[r2SCAN] a-InGaZnO₄ model prepared by cooling at 270 K/ps, O atom (bonded to 1 In and 2 Ga; 3.43 Å from the defect) at an O vacancy (charge +2; the missing O was bonded to 2 In and 1 Ga; nearest metals In at 2.6 Å, In at 2.6 Å, Zn at 2.8 Å, In at 2.9 Å and Ga at 3.1 Å) (remark: not checked against measurements; a learned potential made the glass; without the cell's charged background, about 0.2 eV higher per unit of positive charge; with the core hole its sign may differ): initial-state ΔBE(O 1s) vs. the O mean in the defect-free film = 0.72 eV, ΔE_B(O 1s, initial state) with respect to the same site in the defect-free cell = 0.44 eV
[a collision-limit estimate on PBE0-D3(BJ)] the gas-phase reaction SbFCl2 → SbCl2 + F (remark: not checked against measurements): common logarithm of an upper bound on the high-pressure-limit rate constant in s⁻¹ at 200 °C = -31.5, common logarithm of an upper bound on the high-pressure-limit rate constant in s⁻¹ at 300 °C = -23.1, common logarithm of an upper bound on the high-pressure-limit rate constant in s⁻¹ at 400 °C = -17.2
[transition-state theory with Eckart tunneling on PW6B95-D3(BJ)//ωB97X-D3(BJ)] the gas-phase reaction SiCl3(CH2CH2CH3) + Si(OH)3(Si(OH)3) → Si(OH)3(SiCl2(CH2CH2CH3)) + SiCl(OH)3, second reactant: a molecular model of an oxygen vacancy, which is an Si-Si bond; surface modeled: silica (remark: not checked against measurements; another of the model's groups binds in the highest saddle, which may lie too low): log10 of the high-pressure-limit rate constant (cm³ molecule⁻¹ s⁻¹) at 100 °C = -44.3, log10 of the high-pressure-limit rate constant (cm³ molecule⁻¹ s⁻¹) at 200 °C = -38.7, log10 of the high-pressure-limit rate constant (cm³ molecule⁻¹ s⁻¹) at 300 °C = -35.0, log10 of the high-pressure-limit rate constant (cm³ molecule⁻¹ s⁻¹) at 400 °C = -32.4
[r2SCAN+rVV10] Si(110), with one H on each top Si atom, etch step (*Si)(*SiH)2SiH + HF(g) + HF(g) → (*Si)(*SiH)2SiF + HF(g) + H2(g) (HF replacing H, with a second HF as the proton's relay), 1.25 nm² cell: length of the newly formed Si–F bond in the product = 1.62 angstrom
[PBEsol] monoclinic ZrO2 in P21/c, Ge on Zr's site next to a vacancy of Zr, in the lowest form on its migration path (remark: a rival form or path lies close; not checked against measurements): minimum principal component of the elastic dipole tensor, charge state -4, Fermi level at the valence band maximum (positive for expansion) = 6.9 eV, middle eigenvalue of the elastic dipole tensor, charge state -4, E_F at the valence band maximum (positive for lattice expansion) = 10.1 eV, largest elastic dipole eigenvalue at charge -4, Fermi energy at the valence-band maximum (positive if the lattice expands) = 24.0 eV
[PBEsol ΔSCF on r2SCAN+rVV10 geometries] bare, unpassivated (110) NiAl, surface Al atom (bonded to 6 Ni and 4 Al, and to Co of the adsorbate; level with the adsorbate-free surface's top heavy atom) beside intact adsorbed CoCp(CO)2, coverage 1.08 × 10¹⁴ cm⁻² (remark: its lab check passed, but had no case like this; its calibration, in a metal, may not carry over): BE(Al 2p3/2) relative to the Fermi edge with single-line experimental calibration = 72.45 eV
[HSE06] NiBi3 in Pnma, r2SCAN structure, axes b < a < c (remark: without dispersion, so weakly bound layers or chains may lie too far apart): (ρ₀λ)_a, constant mean free path = 39.8 ×10⁻¹⁶ Ω m², ρ₀λ product along b (constant mean free path approximation) = 13.5 ×10⁻¹⁶ Ω m², (ρ₀λ)_c, constant mean free path = 31.4 ×10⁻¹⁶ Ω m², resistivity scaling figure of merit ρλ (constant-λ approximation, from orientation-averaged σ) = 22.9 ×10⁻¹⁶ Ω m²
[r2SCAN+rVV10] wurtzite Al0.75Sc0.25N with Zr on 6.25% of the cation sites and compensating vacancies on 2.08% of the cation sites, (0001) film at -1% biaxial strain, one quasi-random Al32Sc12Zr3N48 cell (remark: not checked against measurements): lattice constant a = 3.243 angstrom, c-axis lattice constant = 4.989 angstrom
[r2SCAN+rVV10] wurtzite AlN with Mg on 16.7% of the cation sites and Ta on 8.33% of the cation sites, (0001) film at +3% biaxial strain, one quasi-random Al36Mg8Ta4N48 cell (remark: not checked against measurements): lattice constant a = 3.275 angstrom, c-axis lattice constant = 4.886 angstrom
[ωB97M-V//ωB97X-D3(BJ)] gas-phase ion-pair formation e⁻ + Mg(NMe2)2 → Mg(NMe2)⁺ + NMe2⁻ + e⁻ (remark: not checked against measurements; a ground state's spin is unsure): reaction threshold energy from thermochemistry at 0 K = 9.29 eV
[r2SCAN] zinc-blende carborundum, Ar interstitial: Bader charge of the Ar atom in charge state +2 = -0.12 e, Bader charge of the Ar atom in charge state +1 = -0.11 e, Bader charge of the Ar atom in charge state 0 = -0.11 e
[scalar-relativistic LDA] isolated neutral Kr–Hg diatomic system, classical trajectories on the repulsive branch of the lowest potential curve found, at the stated c.m. energy (remark: not checked against measurements): momentum transfer cross-section σ_mt at a collision energy of 100 eV = 5.27 Å², momentum transfer cross-section σ_mt at a collision energy of 300 eV = 3.37 Å², momentum transfer cross-section σ_mt at a collision energy of 1000 eV = 1.93 Å², momentum transfer cross-section σ_mt at a collision energy of 3000 eV = 1.06 Å²
[r2SCAN] amorphous In-Ga-Zn oxide (In:Ga:Zn = 1:2:1), Ga atom (neighbours O at 1.81, 1.82 and 1.90 Å; nearest metal Zn at 2.78 Å; 1.78 Å from the defect) with the most spin in its sphere at an O vacancy (charge +1; the missing O was bonded to 1 In, 2 Ga and 1 Zn; nearest metals Ga at 1.8 Å, In at 1.9 Å, Ga at 2.1 Å, Zn at 2.5 Å and Zn at 3.5 Å) (remark: not checked against measurements; a learned potential made the glass; this method's Ga and In couplings were 30 to 70% too small in two measured radicals; the isotropic part lacks core polarization; this form is never the stable one in HSE06): ⁶⁹Ga isotropic hyperfine coupling constant = 958 MHz, ⁶⁹Ga hyperfine tensor principal component with the smallest absolute value = 892 MHz, ⁶⁹Ga hyperfine tensor eigenvalue of second-largest magnitude = 900 MHz, ⁶⁹Ga hyperfine tensor eigenvalue of greatest magnitude = 1082 MHz
[scalar-relativistic PBE0] isolated neutral Ru–Re diatomic system, ΔE = E_pair − ΣE_atom, lowest electronic state identified (remark: not checked against measurements): interaction energy at a separation of 0.35 Å = 10934.0 eV, interaction energy at a separation of 0.4 Å = 7484.4 eV, interaction energy at a separation of 0.45 Å = 5197.0 eV, interaction energy at a separation of 0.5 Å = 3663.0 eV, interaction energy at a separation of 0.6 Å = 1962.3 eV, interaction energy at a separation of 0.7 Å = 1120.7 eV
[r2SCAN+rVV10] (di-sec-butylamino)silane adsorbed on α-cristobalite SiO2(101) with 4.9 single silanols per nm², intact molecule, surface coverage 0.61 nm^-2: surface deformation energy = 0.11 eV, adsorbate strain energy (distortion/interaction analysis) = 0.09 eV, interaction energy between the deformed adsorbate and the deformed surface = -0.96 eV, nonlocal dispersion contribution to the adsorption energy = -0.43 eV
[LDA] an α-In2Se3-type monolayer of Ga2Se3, at +4% biaxial strain, uniform polarization reversal at fixed lattice (remark: not checked against measurements): switching barrier = 47.67 meV per 5-atom cell